C$_{14}$H$_{12}$CoN$_{8}$ in P$\bar{1}$ by r2SCAN+rVV10 => opposite-spin valence band edge below the VBM 0.08 eV, opposite-spin conduction band edge above the CBM 0.47 eV
Na2MnHf2Se6 in C2/m by r2SCAN+rVV10 => maximum sphere-projected spin moment 4.41 μB
Ga$_{2}$Nb$_{2}$Ti in P4/mbm by DFT (r2SCAN) => atomic volume 16.6 Å³/atom
Ba4MgTa10O30 in Imm2 by DFT (r2SCAN) => Ba 5p PDOS per atom integrated over occupied states 5.9, mean energy of the filled barium 5p states measured from the valence band edge -10.68 eV, Ta 5d PDOS per atom integrated over occupied states 2.3, mean energy of the filled tantalum 5d states measured from the valence band edge -3.80 eV, O 2p PDOS per atom integrated over occupied states 5.0, mean energy of the filled oxygen 2p states measured from the valence band edge -2.38 eV